First-principles data

crystal & symmetry & theory & result \\
\hline
tetragonal calcium cobalt silver nitride Ca$_2$CoAgN & P4/mmm & DFT (r2SCAN) & mean Bader charge on calcium atoms 1.36 e; mean Bader charge on cobalt atoms 0.04 e; mean Bader charge on silver atoms -1.19 e; mean Bader charge on nitrogen atoms -1.58 e \\
monoclinic potassium sodium thallium chloride K$_2$NaTlCl$_6$ & P2$_1$/c & r2SCAN+rVV10 & mean Bader charge on potassium atoms 0.87 e; mean Bader charge on sodium atoms 0.88 e; mean Bader charge on thallium atoms 1.41 e; mean Bader charge on chlorine atoms -0.67 e \\
ScGa3Al2 & Cmmm & DFT (r2SCAN) & mean Bader charge on scandium atoms 1.37 e; mean Bader charge on gallium atoms -0.77 e; mean Bader charge on aluminum atoms 0.46 e \\
monoclinic cesium sodium indium iodide Cs$_3$Na$_2$InI$_6$ & C2/m & r2SCAN+rVV10 & mean Bader charge on cesium atoms 0.80 e; mean Bader charge on sodium atoms 0.88 e; mean Bader charge on indium atoms 0.63 e; mean Bader charge on iodine atoms -0.80 e \\
β-quartz-type aluminum orthophosphate & - & DFT (r2SCAN) & mean Bader charge on aluminum atoms 2.61 e; mean Bader charge on phosphorus atoms 3.96 e; mean Bader charge on oxygen atoms -1.64 e \\
tetragonal silver niobium fluoride AgNbF$_6$ & P4$_2$/mcm & DFT (r2SCAN) & mean Bader charge on silver atoms 0.88 e; mean Bader charge on niobium atoms 3.16 e; mean Bader charge on fluorine atoms -0.67 e \\
orthorhombic strontium aluminum silicide Sr$_2$AlSi$_3$ & Imm2 & DFT (r2SCAN) & mean Bader charge on strontium atoms 1.33 e; mean Bader charge on aluminum atoms 0.99 e; mean Bader charge on silicon atoms -1.21 e \\
tetragonal manganese palladium arsenide MnPd$_7$As$_2$ & I4/mmm & DFT (r2SCAN) & mean Bader charge on manganese atoms 0.97 e; mean Bader charge on palladium atoms -0.19 e; mean Bader charge on arsenic atoms 0.16 e \\